Computed values

crystal & symmetry & method & result \\
\hline
MnSn₂F₆ & Fmm2, orthorhombic & r2SCAN+rVV10 & density 5.18 g/cm³; energy above competing phases 55 meV/atom; cohesive energy 4.29 eV/atom \\
NaCdAs & Pnma & PBE & density 4.97 g/cm³; energy above competing phases -86 meV/atom; cohesive energy 1.99 eV/atom; states at Fermi level 0.00 per eV per atom \\
Li₂BiSbO₆ & C2, monoclinic & r2SCAN & density 5.99 g/cm³; energy above competing phases 32 meV/atom; cohesive energy 4.07 eV/atom \\
YZn₂Ge₂ & P3̄m1, trigonal & r2SCAN & density 6.01 g/cm³; states at Fermi level 0.364 per eV per atom \\